Computed values

Crystal; Case; Functional; Remark; Mean d_Hf-O to the surface prior to the kick [Å]; Mean d_Hf-Cl to the surface prior to the kick [Å]; pre-recoil Cl–Hf bond distance between the kicked species and the surface [Å]; Hf-Cl bond length within the group before the kick [Å]; net charge of the group from Bader analysis before the impulse [e]; net atomic charge from Bader analysis of the Hf atom about to be kicked [e]
a-HfO2 with OH at 6.7 per nm², then chlorine-substituted (Cl for OH, 6.7 per nm²); recoil ejection of HfCl from the surface, kick along the outward normal to the group HfCl as a whole with ligands that it shared with its neighbours, which has 3 Hf-O, 3 Hf-Cl and 1 Cl-Hf bonds to the surface and whose Hf lies 3.66 Å below the highest atom, 1.19 nm² cell at 0 K; r2SCAN; a learned potential made the glass; 1.99; 2.76; 2.69; 2.55; 1.85; 2.51